DFT-PBEsol run on Al3PSb2 in P3m1, at 3 GPa finished: cell length a = 4.123 Å, cell parameter along the c axis = 10.15 Å, ρ = 3.952 g/cm^3, mean distance to the closest neighbouring atom = 2.478 Å, shortest Sb–neighbor distance in the first coordination shell = 2.573 Å, largest Sb–ligand distance in the first coordination shell = 2.618 Å